First-principles data

When the recoil ejection of O from the surface of fluorinated (1̄11) facet of m-HfO₂ carrying 18.3 F per nm² (kick along the outward normal to the O atom, which has 4 O-Hf bonds to the surface and lies 2.94 Å below the highest atom, 1.31 nm² cell at 0 K) is calculated with PBEsol on r2SCAN geometries (remark: not checked against measurements), the unrelaxed removal energy of neutral O (all atoms fixed) is 9.84 eV.